LaEuBr<sub>4</sub> (C2/c) by r²SCAN+rVV10 -> La 5d projected DOS at the Fermi level (states/eV per La atom) 0.41, La 4f projected DOS at the Fermi level (states/eV per La atom) 0.25, Eu 5d projected DOS at the Fermi level (states/eV per Eu atom) 0.045, Eu 4f projected DOS at the Fermi level (states/eV per Eu atom) 0.002, Br 4p projected DOS at the Fermi level (states/eV per Br atom) 0.005
Y2Zn6Al (C2/m) by r²SCAN -> Y 4d projected DOS at the Fermi level (states/eV per Y atom) 1.05, Zn 3d projected DOS at the Fermi level (states/eV per Zn atom) 0.010, Al 3p projected DOS at the Fermi level (states/eV per Al atom) 0.24
PrRh3C (Pm-3m) by r²SCAN -> Pr 5d projected DOS at the Fermi level (states/eV per Pr atom) 0.026, Rh 4d projected DOS at the Fermi level (states/eV per Rh atom) 0.17, C 2p projected DOS at the Fermi level (states/eV per C atom) 0.11
Hf<sub>2</sub>ReRh (Fm-3m) by r²SCAN -> Hf 5d projected DOS at the Fermi level (states/eV per Hf atom) 0.14, Re 5d projected DOS at the Fermi level (states/eV per Re atom) 0.10, Rh 4d projected DOS at the Fermi level (states/eV per Rh atom) 0.26
ScRuZn<sub>2</sub> (I4/mmm) by r²SCAN -> Sc 3d projected DOS at the Fermi level (states/eV per Sc atom) 0.25, Ru 4d projected DOS at the Fermi level (states/eV per Ru atom) 0.57, Zn 3d projected DOS at the Fermi level (states/eV per Zn atom) 0.006
Fe5Ga3Ge2 (Cmcm) by r²SCAN -> Fe 3d projected DOS at the Fermi level (states/eV per Fe atom) 0.49, Ga 4s projected DOS at the Fermi level (states/eV per Ga atom) 0.027, Ga 4p projected DOS at the Fermi level (states/eV per Ga atom) 0.16, Ge 4s projected DOS at the Fermi level (states/eV per Ge atom) 0.024, Ge 4p projected DOS at the Fermi level (states/eV per Ge atom) 0.18
Pt5Cu6Zn (Immm) by r²SCAN -> Pt 5d projected DOS at the Fermi level (states/eV per Pt atom) 0.37, Cu 3d projected DOS at the Fermi level (states/eV per Cu atom) 0.18, Zn 3d projected DOS at the Fermi level (states/eV per Zn atom) 0.005
Fe<sub>12</sub>As<sub>5</sub> (R32) by r²SCAN -> Fe 3d projected DOS at the Fermi level (states/eV per Fe atom) 0.51, As 4s projected DOS at the Fermi level (states/eV per As atom) 0.014, As 4p projected DOS at the Fermi level (states/eV per As atom) 0.17
Hf<sub>4</sub>IrAs (P4/mcc) by r²SCAN -> Hf 5d projected DOS at the Fermi level (states/eV per Hf atom) 0.87, Ir 5d projected DOS at the Fermi level (states/eV per Ir atom) 0.33, As 4s projected DOS at the Fermi level (states/eV per As atom) 0.022, As 4p projected DOS at the Fermi level (states/eV per As atom) 0.13
LiRh<sub>3</sub>Cd<sub>4</sub> (I4/mmm) by r²SCAN -> Rh 4d projected DOS at the Fermi level (states/eV per Rh atom) 0.51, Cd 4d projected DOS at the Fermi level (states/eV per Cd atom) 0.015
K<sub>2</sub>SnBi<sub>2</sub> (C2/m) by r²SCAN+rVV10 -> Sn 5s projected DOS at the Fermi level (states/eV per Sn atom) 0.030, Sn 5p projected DOS at the Fermi level (states/eV per Sn atom) 0.029, Bi 6s projected DOS at the Fermi level (states/eV per Bi atom) 0.003, Bi 6p projected DOS at the Fermi level (states/eV per Bi atom) 0.072
ScZr<sub>4</sub>P<sub>5</sub> (I4/mmm) by r²SCAN -> Sc 3d projected DOS at the Fermi level (states/eV per Sc atom) 0.46, Zr 4d projected DOS at the Fermi level (states/eV per Zr atom) 0.71, P 3p projected DOS at the Fermi level (states/eV per P atom) 0.11
Sc<sub>4</sub>CBi<sub>2</sub>N (P-3m1) by r²SCAN -> Sc 3d projected DOS at the Fermi level (states/eV per Sc atom) 0.68, C 2p projected DOS at the Fermi level (states/eV per C atom) 0.027, Bi 6s projected DOS at the Fermi level (states/eV per Bi atom) 0.018, Bi 6p projected DOS at the Fermi level (states/eV per Bi atom) 0.34, N 2p projected DOS at the Fermi level (states/eV per N atom) 0.056
U<sub>4</sub>CoGa<sub>12</sub> (Im-3m) by r²SCAN -> U 6d projected DOS at the Fermi level (states/eV per U atom) 0.22, U 5f projected DOS at the Fermi level (states/eV per U atom) 0.50, Co 3d projected DOS at the Fermi level (states/eV per Co atom) 0.39, Ga 4s projected DOS at the Fermi level (states/eV per Ga atom) 0.011, Ga 4p projected DOS at the Fermi level (states/eV per Ga atom) 0.084
Ti2V2Al (C2/m) by r²SCAN -> Ti 3d projected DOS at the Fermi level (states/eV per Ti atom) 0.64, V 3d projected DOS at the Fermi level (states/eV per V atom) 0.53, Al 3p projected DOS at the Fermi level (states/eV per Al atom) 0.12
HoSe<sub>2</sub> (P4/nmm) by r²SCAN -> Ho 5d projected DOS at the Fermi level (states/eV per Ho atom) 0.040, Se 4p projected DOS at the Fermi level (states/eV per Se atom) 0.16
Y<sub>2</sub>Pt (Pnma) by r²SCAN -> Y 4d projected DOS at the Fermi level (states/eV per Y atom) 1.02, Pt 5d projected DOS at the Fermi level (states/eV per Pt atom) 0.14
Sc<sub>4</sub>Zn<sub>3</sub>In (R-3m) by r²SCAN -> Sc 3d projected DOS at the Fermi level (states/eV per Sc atom) 1.33, Zn 3d projected DOS at the Fermi level (states/eV per Zn atom) 0.022, In 5s projected DOS at the Fermi level (states/eV per In atom) 0.009, In 5p projected DOS at the Fermi level (states/eV per In atom) 0.18
MgPt7Sb2P2 (I4/mmm) by r²SCAN -> Pt 5d projected DOS at the Fermi level (states/eV per Pt atom) 0.30, Sb 5s projected DOS at the Fermi level (states/eV per Sb atom) 0.062, Sb 5p projected DOS at the Fermi level (states/eV per Sb atom) 0.45, P 3p projected DOS at the Fermi level (states/eV per P atom) 0.48
Ti<sub>2</sub>IrAu<sub>2</sub> (Cmmm) by r²SCAN -> Ti 3d projected DOS at the Fermi level (states/eV per Ti atom) 1.11, Ir 5d projected DOS at the Fermi level (states/eV per Ir atom) 0.24, Au 5d projected DOS at the Fermi level (states/eV per Au atom) 0.11
Pd3Pt3Au2 (C2/m) by r²SCAN -> Pd 4d projected DOS at the Fermi level (states/eV per Pd atom) 1.39, Pt 5d projected DOS at the Fermi level (states/eV per Pt atom) 1.64, Au 5d projected DOS at the Fermi level (states/eV per Au atom) 0.33
Y<sub>3</sub>Ni<sub>3</sub>Zn (Cmcm) by r²SCAN -> Y 4d projected DOS at the Fermi level (states/eV per Y atom) 0.69, Ni 3d projected DOS at the Fermi level (states/eV per Ni atom) 0.35, Zn 3d projected DOS at the Fermi level (states/eV per Zn atom) 0.009
CoAuSb<sub>2</sub> (P-3m1) by r²SCAN -> Co 3d projected DOS at the Fermi level (states/eV per Co atom) 0.87, Au 5d projected DOS at the Fermi level (states/eV per Au atom) 0.13, Sb 5s projected DOS at the Fermi level (states/eV per Sb atom) 0.073, Sb 5p projected DOS at the Fermi level (states/eV per Sb atom) 0.37
BiSb<sub>4</sub>S<sub>8</sub> (F-43m) by r²SCAN+rVV10 -> Bi 6s projected DOS at the Fermi level (states/eV per Bi atom) 0.32, Bi 6p projected DOS at the Fermi level (states/eV per Bi atom) 0.066, Sb 5s projected DOS at the Fermi level (states/eV per Sb atom) 0.40, Sb 5p projected DOS at the Fermi level (states/eV per Sb atom) 0.097, S 3p projected DOS at the Fermi level (states/eV per S atom) 0.84